[rev-vdW-DF2] Al(dmap)(CH3) adsorbed on Al/Cu-terminated η2-CuAl(001) (axes b < c < a), dmap: 1-dimethylamino-2-propoxide: Al-N bond length within the adsorbate = 2.11 Å, C-N bond length within the adsorbate = 1.48 Å